PBEsol+DMFT gives the (100) surface of LaRhNiSi2 (space group I-4m2) (4.1 Å film) a largest lasting moment of a d shell in the paramagnet of 0.059 μB, a largest instantaneous moment of a d shell of 1.162 μB and a mass enhancement of the quasiparticles of 1.067. PBEsol+DMFT gives Ag substituting for Mo in beta-MoB2 (space group R-3m) (1 in 8) a largest lasting moment of a d shell in the paramagnet of 0.116 μB and a largest instantaneous moment of a d shell of 1.731 μB. PBEsol+DMFT gives MnAl3 (space group P4_2/mnm, tetragonal) a largest lasting moment of a d shell in the paramagnet of 0.791 μB, a largest instantaneous moment of a d shell of 1.998 μB and a mass enhancement of the quasiparticles of 1.844. PBEsol+DMFT predicts that CrPt5 (space group Cmmm, orthorhombic) has a largest lasting moment of a d shell in the paramagnet of 3.372 μB and a largest instantaneous moment of a d shell of 3.647 μB. PBEsol+DMFT gives Y2Pd5PtSi (space group Cm, monoclinic) a largest lasting moment of a d shell in the paramagnet of 0.015 μB, a largest instantaneous moment of a d shell of 0.708 μB and a mass enhancement of the quasiparticles of 1.010. PBEsol+DMFT predicts that FeNi5As (space group P4/mmm, tetragonal) has a largest lasting moment of a d shell in the paramagnet of 2.695 μB and a largest instantaneous moment of a d shell of 2.865 μB. PBEsol+DMFT gives FePtNi2 (space group P4/mmm, tetragonal) a largest lasting moment of a d shell in the paramagnet of 2.699 μB and a largest instantaneous moment of a d shell of 2.881 μB. PBEsol+DMFT predicts that the point defect V_Zn^0 in Y2CoZn (space group P4/mmm, tetragonal) (periodic cell with 32 atoms) has a largest lasting moment of a d shell in the paramagnet of 0.653 μB and a largest instantaneous moment of a d shell of 1.551 μB.